{"formula": "tetragonal IrPd2Pt9", "sg": "#123", "case": "193Ir Mössbauer resonance", "xc": "r2SCAN", "quadrupole splitting (QS) at the Ir site [mm/s]": 0.35, "electric field gradient (EFG) V_zz at iridium nuclei [×10²¹ V/m²]": 2.25, "electric field gradient asymmetry η at the iridium nucleus": 0.00}
{"formula": "tetragonal BaIr2GeB", "sg": "#107", "case": "193Ir Mössbauer resonance", "xc": "r2SCAN", "quadrupole splitting (QS) at the Ir site [mm/s]": 4.33, "electric field gradient (EFG) V_zz at iridium nuclei [×10²¹ V/m²]": 27.1, "electric field gradient asymmetry η at the iridium nucleus": 0.46}
{"formula": "tetragonal Y2IrIn", "sg": "#123", "case": "193Ir Mössbauer resonance", "xc": "r2SCAN", "quadrupole splitting (QS) at the Ir site [mm/s]": 1.25, "electric field gradient (EFG) V_zz at iridium nuclei [×10²¹ V/m²]": 8.11, "electric field gradient asymmetry η at the iridium nucleus": 0.00}
{"formula": "hexagonal ScAuSn", "sg": "#186", "case": "197Au Mössbauer resonance", "xc": "r2SCAN", "quadrupole splitting (QS) at the Au site [mm/s]": 0.35, "electric field gradient (EFG) V_zz at gold nuclei [×10²¹ V/m²]": 3.32, "electric field gradient asymmetry η at the gold nucleus": 0.00}
{"formula": "Cr5Rh6Ir", "sg": "Immm", "case": "193Ir Mössbauer spectrum", "xc": "r2SCAN", "quadrupole splitting (QS) at the Ir site [mm/s]": -0.94, "electric field gradient (EFG) V_zz at iridium nuclei [×10²¹ V/m²]": -5.47, "electric field gradient asymmetry η at the iridium nucleus": 0.86}
{"formula": "orthorhombic Mg8Pt2Au", "sg": "#71", "case": "197Au Mössbauer resonance", "xc": "r2SCAN", "quadrupole splitting (QS) at the Au site [mm/s]": 1.68, "electric field gradient (EFG) V_zz at gold nuclei [×10²¹ V/m²]": 13.8, "electric field gradient asymmetry η at the gold nucleus": 0.99}
{"formula": "trigonal La2Pd3AuSn2", "sg": "#156", "case": "197Au Mössbauer resonance", "xc": "r2SCAN", "quadrupole splitting (QS) at the Au site [mm/s]": -0.24, "electric field gradient (EFG) V_zz at gold nuclei [×10²¹ V/m²]": -2.27, "electric field gradient asymmetry η at the gold nucleus": 0.00}
{"formula": "Mg4Rh2CuAu", "sg": "R-3m", "case": "197Au Mössbauer spectrum", "xc": "r2SCAN", "quadrupole splitting (QS) at the Au site [mm/s]": -0.04}
{"formula": "K6Au2HgO", "sg": "C2/m", "case": "197Au Mössbauer spectrum", "xc": "r2SCAN", "quadrupole splitting (QS) at the Au site [mm/s]": -1.20, "electric field gradient (EFG) V_zz at gold nuclei [×10²¹ V/m²]": -10.8, "electric field gradient asymmetry η at the gold nucleus": 0.51}
{"formula": "orthorhombic CuAuAl2Te4", "sg": "#31", "case": "197Au Mössbauer resonance", "xc": "r2SCAN+rVV10", "quadrupole splitting (QS) at the Au site [mm/s]": -0.93, "electric field gradient (EFG) V_zz at gold nuclei [×10²¹ V/m²]": -8.13, "electric field gradient asymmetry η at the gold nucleus": 0.70}
{"formula": "Ca2AuSn2", "sg": "C2/m", "case": "197Au Mössbauer spectrum", "xc": "r2SCAN", "quadrupole splitting (QS) at the Au site [mm/s]": 1.82, "electric field gradient (EFG) V_zz at gold nuclei [×10²¹ V/m²]": 17.1, "electric field gradient asymmetry η at the gold nucleus": 0.17}
{"formula": "monoclinic Ca2AuAs2", "sg": "#12", "case": "197Au Mössbauer resonance", "xc": "r2SCAN", "quadrupole splitting (QS) at the Au site [mm/s]": 4.80, "electric field gradient (EFG) V_zz at gold nuclei [×10²¹ V/m²]": 45.1, "electric field gradient asymmetry η at the gold nucleus": 0.16}